Calculated properties

At the HISS level, interstitial Au (Auᵢ) in m-HfO₂ (total spin moment of 0 μB in the +1 charge state and 1 μB in the 0 charge state) (remark: one charge is never the lowest (negative U); such values missed their lab check) shows a lattice relaxation energy in charge state +1, starting from the relaxed structure of charge state 0 of 1.26 eV, a Huang–Rhys S of the final charge state +1 after a vertical transition at the geometry of charge state 0 of 34, an accepting-mode phonon energy ħΩ for charge state +1, along the +1/0 configuration coordinate of 32 meV, a lattice relaxation energy in charge state 0, starting from the relaxed structure of charge state +1 of 1.29 eV, a Huang–Rhys S of the final charge state 0 after a vertical transition at the geometry of charge state +1 of 36 and an accepting-mode phonon energy ħΩ for charge state 0, along the +1/0 configuration coordinate of 31 meV. According to HSE, S on N's site in beta-Si3N4 (P63/m) (on the N site with 3 Si neighbours at a mean 1.74 Å, net spin 0 μB at charge -1 and 1 μB at charge -2, in a metastable form at charge -1) (remark: it has rearranged away from the named sites; one charge is never the lowest (negative U); such values missed their lab check) has a lattice relaxation energy in charge state -1, starting from the relaxed structure of charge state -2 of 1.12 eV, a Huang–Rhys S of the final charge state -1 after a vertical transition at the geometry of charge state -2 of 36, an accepting-mode phonon energy ħΩ for charge state -1, along the -1/-2 configuration coordinate of 27 meV, a lattice relaxation energy in charge state -2, starting from the relaxed structure of charge state -1 of 1.26 eV, a Huang–Rhys S of the final charge state -2 after a vertical transition at the geometry of charge state -1 of 38 and an accepting-mode phonon energy ħΩ for charge state -2, along the -1/-2 configuration coordinate of 29 meV. According to r²SCAN, the complex formed by a Si vacancy and interstitial H (v_Si–Hᵢ) in diamond cubic Si (Fd3̄m) (total spin moment of 1 μB in the 0 charge state and 2 μB in the -1 charge state) (remark: the spin is unsure; such values missed their lab check) has a lattice relaxation energy in charge state 0, starting from the relaxed structure of charge state -1 of 0.17 eV, a Huang–Rhys S of the final charge state 0 after a vertical transition at the geometry of charge state -1 of 13, an accepting-mode phonon energy ħΩ for charge state 0, along the 0/-1 configuration coordinate of 13 meV, a lattice relaxation energy in charge state -1, starting from the relaxed structure of charge state 0 of 0.19 eV, a Huang–Rhys S of the final charge state -1 after a vertical transition at the geometry of charge state 0 of 14 and an accepting-mode phonon energy ħΩ for charge state -1, along the 0/-1 configuration coordinate of 14 meV. According to HISS, a Pt atom occupying a Ga lattice site (Pt_Ga) in wurtzite GaN (total spin moment of 1 μB in the +2 charge state and 2 μB in the +1 charge state) (remark: such values missed their lab check) has a lattice relaxation energy in charge state +2, starting from the relaxed structure of charge state +1 of 0.57 eV, a Huang–Rhys S of the final charge state +2 after a vertical transition at the geometry of charge state +1 of 14, an accepting-mode phonon energy ħΩ for charge state +2, along the +2/+1 configuration coordinate of 34 meV, a lattice relaxation energy in charge state +1, starting from the relaxed structure of charge state +2 of 0.63 eV, a Huang–Rhys S of the final charge state +1 after a vertical transition at the geometry of charge state +2 of 15 and an accepting-mode phonon energy ħΩ for charge state +1, along the +2/+1 configuration coordinate of 36 meV. According to r²SCAN, a P atom occupying an O lattice site (P_O) in alpha-quartz SiO₂ (net magnetization 1 μB (q = +2), 2 μB (q = +1), metastable geometry for q = +1) (remark: it has rearranged away from the named sites; a lower electronic state was found; such values missed their lab check) has a lattice relaxation energy in charge state +2, starting from the relaxed structure of charge state +1 of 1.58 eV and a lattice relaxation energy in charge state +1, starting from the relaxed structure of charge state +2 of 3.17 eV.